{"compound": "AgRb4H5", "space_group": "R-3m", "method": "BLYP", "direction-averaged hole mass m_h (harmonic mean) [m0]": 1.269}
{"compound": "Sr2BiTaO6", "space_group": "C2/m", "method": "HLE17", "direction-averaged hole mass m_h (harmonic mean) [m0]": 0.562}
{"compound": "MnFr2Cl6", "space_group": "Fm-3m", "method": "r²SCAN", "remark": "doubtful", "direction-averaged hole mass m_h (harmonic mean) [m0]": 2.914}
{"compound": "Al6GaBN8", "space_group": "P-4m2", "method": "r²SCAN", "remark": "doubtful", "direction-averaged hole mass m_h (harmonic mean) [m0]": 0.655}